crystal, space group, functional, result
trigonal BaSb2O6 (barium metaantimonate), P-31m, MACE-MPA-0 (machine-learned potential), shear modulus (Hill average) 42.76 GPa; Young's modulus (Hill average) 109.5 GPa; elastic constant C11 200.3 GPa; elastic constant C12 85.76 GPa; elastic constant C13 36.92 GPa; elastic constant C33 98.06 GPa
tetragonal Zr3RuLiZn, I4/mmm, PET-OMAD-S (machine-learned potential), shear modulus (Hill average) 39.07 GPa; Young's modulus (Hill average) 104.4 GPa; highest zone-centre vibration of the computed cell 398.5 cm⁻¹; energy of mixing from Zr3RuZn2 and Zr3RuLi2 in the P4/mmm structure -31.58 meV/atom; Poisson's ratio (Hill average) 0.336; longitudinal speed of sound in a polycrystal 4.735 km/s
rhombohedral ScCuAg4, R3m, PET-MAD-S 1.6 (machine-learned potential), shear modulus (Hill average) 33.18 GPa; Young's modulus (Hill average) 88.77 GPa; highest zone-centre vibration of the computed cell 284.3 cm⁻¹; Poisson's ratio (Hill average) 0.338; longitudinal speed of sound in a polycrystal 3.974 km/s; transverse speed of sound in a polycrystal 1.966 km/s
tetragonal Sc5Co4Sn, P4/mmm, MACE-MPA-0 (machine-learned potential), shear modulus (Hill average) 44.92 GPa; Young's modulus (Hill average) 116.9 GPa; elastic constant C11 197.0 GPa; elastic constant C12 49.19 GPa; elastic constant C13 65.13 GPa; elastic constant C33 136.8 GPa